We ran r²SCAN-D4//ωB97X-D3(BJ) on the gas-phase dissociative electron attachment e⁻ + HfOCl → HfO + Cl⁻ (remark: not checked against measurements) and found that its reaction threshold energy from thermochemistry at 0 K is 1.20 eV. When the gas-phase ion-pair formation e⁻ + SeHPh → SeH⁻ + Ph⁺ + e⁻ is calculated with B2GP-PLYP-D3(BJ)//ωB97X-D3(BJ) (remark: not checked against measurements), the reaction threshold energy from thermochemistry at 0 K is 9.29 eV.